DFT results

Ag₂Na (Fd3̄m, No. 227); PBEsol; N(E) within ~0.4 eV of E_F 0.276 states/eV per atom
ordered TaS₀.₅Se₁.₅ (P3m1, No. 156), As incorporated on the Se sublattice (As_{Se}) (site 3 of 3), substituted fraction x = 1/12; PBE+D3(BJ) (remark: doubtful); N(E) within ~0.4 eV of E_F 0.647 states/eV per atom
NbPS (Immm, No. 71), neutral antisite S on the Nb sublattice (S_{Nb}), 30-atom host supercell; r²SCAN; N(E) within ~0.4 eV of E_F 0.332 states/eV per atom
Nb₂CP (P6₃/mmc, No. 194), Ta incorporated on the Nb sublattice (Ta_{Nb}), substituted fraction x = 1/16; r2SCAN+rVV10; N(E) within ~0.4 eV of E_F 0.325 states/eV per atom
ordered Sn₀.₅Ge₀.₅ (P3̄m1, No. 164); r²SCAN; N(E) within ~0.4 eV of E_F 0.048 states/eV per atom
hexagonal ReB2 (P63/mmc), W substituting for Re, 1 in 8; LDA; N(E) within ~0.4 eV of E_F 0.226 states/eV per atom
AuAg (R3̄m, No. 166), Cd incorporated on the Ag sublattice (Cd_{Ag}), substituted fraction x = 1/16; PBEsol; N(E) within ~0.4 eV of E_F 0.288 states/eV per atom
MoTaSSe₃ (P3m1, No. 156), neutral Mo vacancy (V_{Mo}), 24-atom host supercell; PBE; N(E) within ~0.4 eV of E_F 0.677 states/eV per atom
pentatantalum trisilicide (Fmmm, No. 69), neutral Si vacancy (V_{Si}) (10-fold site), 32-atom host supercell; LDA; N(E) within ~0.4 eV of E_F 0.371 states/eV per atom
WNbS₄ (P6̄m2, No. 187), Ta incorporated on the Nb sublattice (Ta_{Nb}), substituted fraction x = 1/4; LDA; N(E) within ~0.4 eV of E_F 0.353 states/eV per atom
C49 titanium disilicide, neutral antisite Si on the Ti sublattice (Si_{Ti}), 30-atom host supercell; optB88-vdW; N(E) within ~0.4 eV of E_F 0.307 states/eV per atom
NiPtSi₂ (Pmc2₁, No. 26), neutral Pt self-interstitial (Ptᵢ), 32-atom host supercell; r2SCAN+rVV10; N(E) within ~0.4 eV of E_F 0.247 states/eV per atom